{"compound": "body-centered cubic Ga", "space_group": "Im3̄m, #229", "method": "r2SCAN+D3(BJ)", "density of states N(E) averaged over approximately EF ± 0.2 eV [states/eV per atom]": 0.382, "Fermi-surface average of vF [10⁵ m/s]": 17.73, "total energy with respect to the Pa3̄ structure [meV atom⁻¹]": 5.52}
{"compound": "tetragonal PdIn₃Bi₃", "space_group": "I4mm, #107", "method": "PET-OMAD-S (machine-learned potential)", "ΔHf [eV atom⁻¹]": -0.1}
{"compound": "AgGaTeS", "space_group": "I212121", "method": "LDA", "cell volume per atom [Å³/atom]": 24}
{"compound": "tetragonal SrRu₂Sn₂", "space_group": "I4/mmm, #139", "method": "PBEsol", "density of states N(E) averaged over approximately EF ± 0.2 eV [states/eV per atom]": 0.493, "arithmetic mean of the Voigt and Reuss shear moduli [GPa]": 31.60, "Hill-averaged Young's modulus [GPa]": 84.64, "C11 [GPa]": 134.8, "C12 [GPa]": 57.33, "C13 [GPa]": 70.76}